* Al3Ga7 (C2/m): DFT (PBEsol) unit-cell edge length a 15.30 Å, length of lattice vector b 3.929 Å, lattice parameter c 5.888 Å, crystal density 5.526 g cm⁻³, avg. NN distance rNN 2.808 Å, conventional unit cell angle β 104.9 °
* Co2RuLa (R3m): DFT (PBEsol) incompressibility 112 GPa